Simulation summary

Calculations on Ir(100) [Fm-3m] deposited on LiH(100) [Fm-3m], lattice match 2 with r2SCAN+rVV10 (remark: this method failed a lab check: work of separation) yield a work of separation of 3.49 J/m².
Calculations on CaF2(110) [Fm-3m] deposited on SrV2O6(101) [Pnma], lattice match 2 with r2SCAN+rVV10 yield a work of separation of 0.887 J/m², a shortest distance across of 2.20 Å and an interface dipole of -1.32 eV.
With r2SCAN+rVV10, we obtain for Sr2Nb5O9(001) [P4/mmm] deposited on IrSi(101) [Pnma], lattice match 2 a work of separation of 1.59 J/m², a shortest distance across of 1.72 Å and a contact potential of -3.83 eV.
Calculations on CdSe(110) [F-43m] deposited on LaOBr(001) [P4/nmm] with r2SCAN+rVV10 yield a work of separation of 0.287 J/m², a shortest distance across of 2.98 Å and an interface dipole of 0.165 eV.
Calculations on an InP0.6875As0.3125/Ga0.0625In0.9375P heterostructure, coherently strained to (001)-oriented InP with HSE06+SOC yield an electron barrier from the first layer into the second of 0.148 eV, a hole barrier from the first layer into the second of 0.197 eV, a computed first layer's gap of 1.02 eV and a computed second layer's gap of 1.36 eV.
With r2SCAN+rVV10, we obtain for Fm-3m TaC(100) on P4/nmm ZrSiS(001) a work of separation of 0.811 J/m², a shortest distance across of 2.91 Å and a contact potential of -1.17 eV.
Calculations on K2SnCl6(100) [Fm-3m] deposited on K2PdCl4(001) [P4/mmm] with r2SCAN+rVV10 yield a work of separation of 0.568 J/m², a shortest distance across of 3.24 Å and an interface dipole of 0.766 eV.
Calculations on monoclinic Al2Si3C4O in No. 4 with r2SCAN+rVV10 yield a formation energy of -0.71 eV/atom.
With r2SCAN+rVV10, we obtain for ZrH2(112) [I4/mmm] deposited on GaF3(01-12) [R-3c] (remark: this method failed a lab check: work of separation) a work of separation of 1.64 J/m².
With r2SCAN+rVV10, we obtain for P63/mmc BN(0001) on I41/a SrAu2O4(112), fit 2 a work of separation of 0.349 J/m², a shortest distance across of 1.60 Å and an interface dipole of -0.218 eV.
Calculations on FeB-type zirconium monosilicide with r²SCAN yield a net magnetic moment of 0.00 μB/atom.
With r2SCAN+rVV10 with HSE06 band edges, we obtain for P42/nmc ZrO2(001) on R-3c Cr2O3(0001) a valence offset (film less substrate) of -1.97 eV and a conduction offset (film less substrate) of -0.826 eV.